Calculations on Ti₂VMoN₂ (Imm2) with PBEsol yield a density of states within about 0.2 eV of the Fermi level of 0.737 states/eV per atom, a shear modulus (Hill average) of 99.27 GPa, a Young's modulus (Hill average) of 257.7 GPa, a Drude plasma energy (mean over directions) of 2.971 eV, a resistivity times mean free path, ρλ (mean over directions) of 14.90 10⁻¹⁶ Ω m² and a Poisson's ratio (Hill average) of 0.298.
Calculations on Ti₂Rh (I4/mmm) with WC+SOC yield a density of states within about 0.2 eV of the Fermi level of 0.502 states/eV per atom and a mean Fermi velocity of 3.896 10⁵ m/s.
With HISS, we obtain for MnFeZn₄ (P4/mmm) (-0.8% strain applied along the [100] axis) a density of states within about 0.2 eV of the Fermi level of 0.212 states/eV per atom, a spin polarisation near the Fermi level of -11.07 %, a largest spin moment on one atom of 4.326 μB, an energy relative to the unstrained cell of 0.520 meV/atom and a uniaxial stress, positive in tension of -1.505 GPa.
With r2SCAN, we obtain for Mg₃ZrIr₄ (Im3̄m) a density of states within about 0.2 eV of the Fermi level of 0.279 states/eV per atom.
With BEEF-vdW, we obtain for KMnSe₂ (I4̄m2) a density of states within about 0.2 eV of the Fermi level of 0.449 states/eV per atom, a mean Fermi velocity of 3.205 10⁵ m/s, a spin polarisation near the Fermi level of 100 % and a largest spin moment on one atom of 3.873 μB.
With HSEsol+SOC, we obtain for NiSi (P4/nmm) a density of states within about 0.2 eV of the Fermi level of 0.207 states/eV per atom and a mean Fermi velocity of 7.489 10⁵ m/s.
With optB88-vdW, we obtain for SnSi₃ (P2/m) (with the lattice vectors of GeSi₃) a density of states within about 0.2 eV of the Fermi level of 0.059 states/eV per atom.
With PBEsol, we obtain for Ta₃Mo₅ (Fmmm) a density of states within about 0.2 eV of the Fermi level of 0.497 states/eV per atom, a shear modulus (Hill average) of 99.41 GPa, a Young's modulus (Hill average) of 263.9 GPa, a Poisson's ratio (Hill average) of 0.327, a longitudinal speed of sound in a polycrystal of 5.415 km/s and a transverse speed of sound in a polycrystal of 2.743 km/s.